Crystal & Space group & Functional & Result \\
\hline
Ti-W-Zn compound Ti5WZn4 & #123 & r²SCAN & density of states at the Fermi level with spin-orbit coupling 0.51 per eV per atom; cohesive energy per atom with spin-orbit coupling (SOC) 3.87 eV atom⁻¹ \\
Hf-Ir-Pt compound HfIrPt2 & #123 & r²SCAN & density of states at the Fermi level with spin-orbit coupling 0.65 per eV per atom; cohesive energy per atom with spin-orbit coupling (SOC) 6.68 eV atom⁻¹ \\
Sr5Ge2Bi2 & #64 & r2SCAN+rVV10 & density of states at the Fermi level with spin-orbit coupling 0.24 per eV per atom \\
La-Ag-Au compound La3Ag2Au4 & #12 & r²SCAN & density of states at the Fermi level with spin-orbit coupling 0.74 per eV per atom \\